Calculated properties

Compound	Space group	System	Functional	Remark	Result
monoclinic hafnium(IV) oxide	#14	F-F pair (F$_{\mathrm{O}}$–F$_{\mathrm{i}}$), charge -1, spin 1/2, on the O site with 3 Hf at a mean 2.08 Å, about C1 symmetry, nucleus: O with 4 Hf at 2.13 to 2.23 Å, 2.23 Å from the atom with the most spin	r2SCAN on HSE06 geometries	-	quadrupole coupling eQVzz/h of ¹⁷O -0.99 MHz; net spin on the atom (in its Voronoi cell) 0.050 electrons
amorphous InGaZnO$_{4}$	-	O atom (bonded to 3 In; 2.62 Å from the defect) at interstitial H (charge +1; as a hydroxyl; nearest metals Ga at 2.5 Å, In at 2.7 Å, In at 2.8 Å, Ga at 3.1 Å and In at 3.1 Å)	LAK on r2SCAN geometries	such values missed their lab check; a learned potential made the glass	quadrupole coupling C_Q of ¹⁷O 4.68 MHz
α-cristobalite SiO2(101) with 4.9 single silanols per nm²	-	reaction O-H* + SiH3(NMe2) → O-SiH3* + HNMe2 (first ligand exchange), 1.63 nm² cell	transition-state theory on HSE06-D3(BJ)//r2SCAN+rVV10	r2SCAN+rVV10 missed its lab check on barriers	log10 of the rate constant of crossing the barrier in s⁻¹ (from the adsorbed state, 300 °C) 7.5; log10 of the rate constant of crossing the barrier in s⁻¹ (from the adsorbed state, 400 °C) 8.1
0.25 ML O(hcp)/Ru(0001)-(2×2)	-	F atom (bonded to Ru of the surface; one of 2 alike) of reacted SF6 (split into F3S (with no bond to the surface) and 3 × F (on Ru)), coverage 0.99 per nm²	RPBE ΔSCF on r2SCAN+rVV10 geometries	its lab check passed, but had no case like this; other products may be lower	core-level F 1s binding energy (from the Fermi level, calibrated to one measured line) 683.01 eV
diamond cubic elemental silicon	#227	Zn-Zn pair (ZnSi–ZnSi), charge 0, spin 1, about D3d symmetry, nucleus: Zn with 3 Si at 2.38 Å and 1 Zn at 2.80 Å, part of the defect, 2.38 Å from the atom with the most spin, mean of 2 alike	r2SCAN on HSE06 geometries	the ground state is unsure; probably depends on the cell's size	quadrupole coupling eQVzz/h of ⁶⁷Zn 53.2 MHz; net spin on the atom (in its Voronoi cell) 0.101 electrons
freestanding 2H-WS$_{2}$ (monolayer, 2% biaxial tensile strain) with one adsorbed O atom	-	-	rev-vdW-DF2	not checked against measurements	formation energy when neutral (from O2 gas) -0.47 eV
a-Al$_{2}$O$_{3}$ with a surface OH coverage of 7.2 per nm²	-	diethyl disulfide adsorbed, 1.11 nm² cell	r2SCAN+rVV10	not checked against measurements; one patch of a glass that a learned potential made; the slab has a lower form	molecular adsorption energy (negative if bound) -1.10 eV
N_O in amorphous Ga-Zn oxide (Ga:Zn = 5:1)	-	at an O site originally bonded to Ga at 1.80 Å, Ga at 1.83 Å, Zn at 2.03 Å	DD-PBE0	a learned potential made the glass; not checked against measurements, and a related check on crystals missed; a single hole may be bound too weakly; one site in one model	effective correlation energy U 0.01 eV